HSE06 on r2SCAN geometries run on amorphous InGaZnO4 of low density (5.53 g/cm³), Ga atom (bonded to 4 O at 1.82 to 1.89 Å), defect-free, quenched sample 5 (remark: such values missed their lab check; a learned potential made the glass) finished: quadrupole coupling C_Q of ⁷¹Ga = 15.3 MHz